Simulation summary

Compound, Symmetry, Case, Method, Remark, Shortest distance between two atoms [Å]
Mo6C5, C2/m, -, PBEsol, -, 2.001
AlGa2B2P5(11-20) surface, R3m, film 5.4 angstroms in thickness, PBE, "doubtful: the cells may differ in a second way, such as a distortion that only some of them made, so their differences needn't come from the stated change", 1.890
Mg2CdHgTe4, Cm, -, PBE, -, 2.812
lutetium orthoniobate, P2/c, -, PBEsol, -, 1.859
ZrTiN2, C2/m, -, PBEsol, -, 2.117
Al2InGa3Sb6, Cm, -, r2SCAN, -, 2.653
In4Au, C2/m, -, PBEsol, -, 2.797
MnTaGe4, C2/m, -, PBEsol, -, 2.594